Computed values

Calculations on a bismuth-for-tin substitution (BiSn) in tetragonal ordered Sn0.5Ge0.5O2 (space group No. 119) (1 of 5 replaced) with HSE06 hybrid DFT (remark: doubtful) yield a calculated widest gap near the Fermi level of 0.913 eV and a net spin moment of the cell of 0.988 μB.
Calculations on orthorhombic Ga2Al2SbAs3 (space group No. 38) with r2SCAN meta-GGA yield a calculated widest gap near the Fermi level of 0.716 eV and a calculated gap between filled and empty levels of 0.716 eV.
Calculations on a germanium-for-silicon substitution (GeSi) (9-fold site) in orthorhombic Os2Si3 (osmium sesquisilicide) (space group No. 60) (1 of 24 replaced) with PBE0@PBE yield a calculated widest gap near the Fermi level of 2.181 eV and a calculated gap between filled and empty levels of 2.181 eV. Experiment gives undoped Os2Si3 (orthorhombic, Pbcn) a band gap of 2.3 eV.
Calculations on a nitrogen-for-oxygen substitution (NO) (site 1 of 3) in trigonal ScLuAl2O6 (space group No. 164) (1 of 18 replaced) with HSE06 hybrid DFT yield a calculated widest gap near the Fermi level of 3.571 eV, a calculated gap between filled and empty levels of 1.319 eV, a net spin moment of the cell of 1 μB and a largest spin moment on one atom of 0.523 μB.